DFT results

| Crystal | Space group | Method | Result | observed |
|---|---|---|---|---|
| Ga₂NiZr₆ | P6̄2m | DFT (r2SCAN) | size of the Ga NMR quadrupolar coupling C_Q 38.7 MHz; max. NQR freq. (Ga) 19.4 MHz | - |
| CuPdF4 | P21/c | r2SCAN+U | volume per atom 13.0 A^3/atom | - |
| rubidium orthosilicate | P1̄ | hybrid DFT (HSE06) | calculated band gap E_g 4.18 eV | - |
| Bi₄HfZr | P2/m | r2SCAN+rVV10 | EFG tensor eigenvalue V_zz for Hf 5.76 ×10²¹ V/m²; electric field gradient asymmetry η at the hafnium nucleus 0.03; size of the Hf NMR quadrupolar coupling C_Q 469 MHz; max. NQR freq. (Hf) 101 MHz; EFG tensor eigenvalue V_zz for Zr 1.98 ×10²¹ V/m²; electric field gradient asymmetry η at the zirconium nucleus 0.01 | - |
| CaGeO₅Zr | P1̄ | DFT (r2SCAN) | average atomic basin volume of calcium from Bader analysis 12.4 Å3; average atomic basin volume of zirconium from Bader analysis 10.0 Å3; average atomic basin volume of germanium from Bader analysis 7.9 Å3; average atomic basin volume of oxygen from Bader analysis 15.2 Å3 | - |
| CuF₆Np | P1̄ | r2SCAN shifted to the HSE06 gap | photon energy at which the direct absorption coefficient reaches 1 μm⁻¹ 3.71 eV; calculated absorption onset relative to the band gap 0.04 eV; photon energy at which the direct absorption coefficient reaches 10 μm⁻¹ 3.79 eV; α_direct at λ = 589 nm 0.00 per μm; theoretical maximum power conversion efficiency of a 0.5 μm thick solar cell from direct absorption 0.5 % | - |
| PTe₂Ti₂ | R3̄m | r2SCAN+rVV10 | Ti 3d partial density of states at the Fermi level per eV per Ti atom 0.71; P 3p partial density of states at the Fermi level per eV per P atom 0.073; Te 5s partial density of states at the Fermi level per eV per Te atom 0.007; Te 5p partial density of states at the Fermi level per eV per Te atom 0.20 | - |
| Ru₂ZnZr | P4/mmm | DFT (r2SCAN) | volume per atom 15.2 A^3/atom | - |
| Zr3Rh2Au3 | P-62m | DFT (r2SCAN) | real relative permittivity (n² − k²) at 633 nm -2.9; ε″(633 nm) 17 | - |
| C₁₀H₁₃CuN₃O₇ | P1̄ | r2SCAN+rVV10 | formation energy relative to the convex hull 161 meV/atom; cohesive energy 4.82 eV/atom; volumetric mass density 1.89 g/cm^3 | - |
| ZnC₄N₂H₄I₂ | P2₁/m | r2SCAN+rVV10 | single-crystal elastic constant C11 21.1 GPa; single-crystal elastic constant C12 11.5 GPa; single-crystal elastic constant C13 9.8 GPa; single-crystal elastic constant C22 19.2 GPa; single-crystal elastic constant C23 5.3 GPa; single-crystal elastic constant C33 17.5 GPa | - |
| BaF₆Mg₂ | P4/mmm | DFT (r2SCAN) | bulk elastic modulus 80 GPa | - |
| CaRhTa | P4/nmm | DFT (r2SCAN) | ε_2 at 0.5 eV excluding the intraband (Drude) term 20; ε_2 at 0.75 eV excluding the intraband (Drude) term 15; ε_2 at 1 eV excluding the intraband (Drude) term 7.8; ε_2 at 1.25 eV excluding the intraband (Drude) term 10; ε_2 at 1.5 eV excluding the intraband (Drude) term 11; ε_2 at 2 eV excluding the intraband (Drude) term 16 | - |
| K5Np2F12 | P-1 | r2SCAN+U | average atomic basin volume of potassium from Bader analysis 19.7 Å3; average atomic basin volume of neptunium from Bader analysis 16.6 Å3; average atomic basin volume of fluorine from Bader analysis 16.1 Å3 | - |
| Ca3(BO3)2 | P-1 | DFT (r2SCAN) | heat of formation -3.09 eV/atom | Ca3(BO3)2 (R-3c): formation enthalpy -3420 kJ/mol, or -3.222 eV/atom (298 K) |
| MnMoPt₂ | P4/mmm | DFT (r2SCAN) | real relative permittivity (n² − k²) at 633 nm 4.1; ε″(633 nm) 33 | - |
| Au₄Ca₂LaSr | R3̄m | DFT (r2SCAN) | ε_2 at 3 eV excluding the intraband (Drude) term 5.9; ε_2 at 5 eV excluding the intraband (Drude) term 5.7 | - |
| As₃InLa₂Pd₄ | P4̄m2 | DFT (r2SCAN) | As 4p partial density of states at the Fermi level per eV per As atom 0.36 | - |
| Cs3PO4 | Pnma | DFT (r2SCAN) | formation energy relative to the convex hull 0.0 meV/atom; cohesive energy 4.45 eV/atom; volumetric mass density 4.63 g/cm^3 | - |
| SrPd2In | Pmma | DFT (r2SCAN) | average atomic basin volume of strontium from Bader analysis 19.3 Å3; average atomic basin volume of palladium from Bader analysis 21.1 Å3; average atomic basin volume of indium from Bader analysis 29.4 Å3 | - |
| NiIrSi2 | Pmm2 | DFT (r2SCAN) | λ_dip (reflectance) 660 nm; reflectance at the dip 44 % | - |
| ErGePd₂ | Pnma | DFT (r2SCAN) | mean ε2 over 800–2500 nm (interband only, no Drude term) 31 | - |
| Al₂LaPt | Cmcm | DFT (r2SCAN) | N(E_F) with SOC 0.39 per eV per atom; cohesive energy E_c including the spin-orbit interaction 5.06 eV/atom | - |
| Li₄S₈TbY₃ | R3̄m | r2SCAN shifted to the HSE06 gap | ordinary index n_o at 589 nm (E ⊥ c) 2.47; refractive index for 589 nm light polarised parallel to the c-axis 2.36 | - |